DFT results

With PBEsol ΔSCF on r2SCAN+rVV10 geometries, we obtain for a C atom (in C9H23HfN3; bonded to H, N and C) of the adsorbed product of the step O-Hf(NEtMe)3* + H → O-Hf(NEtMe)2(NMeCHMe)* + H2 (earlier: Hf(NEtMe)4 binds at O-H and loses NEtMe as HNEtMe) on SiO2(101) (α-cristobalite, single SiOH: 4.9 nm⁻²) (adsorption density 0.61 nm⁻²) (remark: not checked against measurements; the product may have lower forms; about the mean of a spin-split line) a C 1s BE shift from C with 2 H, N and C as bonded neighbors in TEMAH vapor of -0.96 eV.